DFT results

According to GGA-PBEsol, the band of the Si-O stretch of OH bonded to Si (mixed with the antisymmetric Si-O stretch of OH bonded to Si; bend of OH bonded to Si; the higher in wavenumber of 2 such; one mode per cell) on a-SiO2 (4.1 OH/nm²) (1.5 nm² supercell) (remark: not checked against measurements; one small patch, and a learned potential made the glass; rough, from few k-points) has an infrared band strength per cell, summed over the two in-plane axes of 11 km/mol.